First-principles data

At the HSE06 on r²SCAN geometries level, a Zn atom (neighbours O at 1.88, 1.95 and 2.01 Å; nearest metal In at 2.99 Å; 1.8 Å from the defect) at an O vacancy (charge +1; the missing O was bonded to 3 In and 1 Zn; nearest metals Zn at 1.8 Å, In at 2.0 Å, In at 2.3 Å, In at 2.5 Å and Ga at 3.6 Å) in a-InGaZnO4 (remark: not checked against measurements; a learned potential made the glass; the isotropic part lacks core polarization; this form is never the stable one in HSE06) shows a contact hyperfine coupling to the Zn-67 nucleus of 151 MHz, a smallest-magnitude principal component of the zinc-67 hyperfine interaction of 143 MHz, an intermediate-magnitude ⁶⁷Zn A-tensor principal component of 145 MHz and a principal ⁶⁷Zn HFCC (largest in magnitude) of 165 MHz.